Y2Ir5InGa2 in P4/mbm; r2SCAN; Y 4d electron count per atom (filled states) 2.0; normalized first moment of the occupied Y 4d projected density of states about EF -2.89 eV; Ir 5d electron count per atom (filled states) 8.1; normalized first moment of the occupied Ir 5d projected density of states about EF -2.41 eV; In 5s electron count per atom (filled states) 1.1; normalized first moment of the occupied In 5s projected density of states about EF -6.33 eV
FrLiWO4 in I-4; r²SCAN+U; W 5d electron count per atom (filled states) 3.2; occupied W 5d band center relative to the valence band maximum -2.94 eV; O 2p electron count per atom (filled states) 4.9; occupied O 2p band center relative to the valence band maximum -1.49 eV
Nb2VAlB8 in P6/mmm; r2SCAN; Nb 4d electron count per atom (filled states) 4.1; normalized first moment of the occupied Nb 4d projected density of states about EF -4.21 eV; V 3d electron count per atom (filled states) 3.9; normalized first moment of the occupied V 3d projected density of states about EF -3.40 eV; Al 3p electron count per atom (filled states) 1.4; normalized first moment of the occupied Al 3p projected density of states about EF -8.76 eV
ScGa₆Al₂ in P2₁/c, #14; r2SCAN; Al 3p electron count per atom (filled states) 1.9; normalized first moment of the occupied Al 3p projected density of states about EF -4.21 eV
FrF₅ in C2/c, #15; r2SCAN; F 2p electron count per atom (filled states) 5.1; occupied F 2p band center relative to the valence band maximum -3.47 eV
Cs₅Au₄Br in Immm, #71; r2SCAN; Cs 5p electron count per atom (filled states) 6.0; occupied Cs 5p band center relative to the valence band maximum -7.70 eV; Au 5d electron count per atom (filled states) 10; occupied Au 5d band center relative to the valence band maximum -1.31 eV; Br 4p electron count per atom (filled states) 5.8; occupied Br 4p band center relative to the valence band maximum -1.62 eV
CdSn₄(PO₄)₆ in R-3, #148; r2SCAN; P 3p electron count per atom (filled states) 1.0; occupied P 3p band center relative to the valence band maximum -4.92 eV; O 2p electron count per atom (filled states) 5.1; occupied O 2p band center relative to the valence band maximum -2.63 eV
Ba3La3Ti4NbO18 in R3m; r2SCAN; Ba 5p electron count per atom (filled states) 5.9; occupied Ba 5p band center relative to the valence band maximum -9.98 eV; La 5d electron count per atom (filled states) 1.1; occupied La 5d band center relative to the valence band maximum -2.58 eV; La 4f electron count per atom (filled states) 0.2; occupied La 4f band center relative to the valence band maximum -1.60 eV